Simulation summary

Q: What does r2SCAN on r2SCAN+rVV10 geometries give for a Cl atom (bonded to Zn, and to In of the surface) of intact adsorbed ZnCl2 on clean amorphous InGaZnO4 surface (θ = 0.86 nm⁻²) (remark: one small patch, and a learned potential made the glass)?
A: The Bader charge of Cl (ground state) is -0.63 e, the Bader charge of Cl (with the core hole, counting its charge) is 0.05 e and the adsorbate's gain of Bader electrons with the core hole (which overstates the charge transfer) is 0.26.

Task: estimate the ωB97X-D3(BJ) result for gaseous HfF4(AsH3)⁻ (doublet, anion of: (arsine)tetrafluorohafnium).
Answer: largest F-Hf-F angle 163 degrees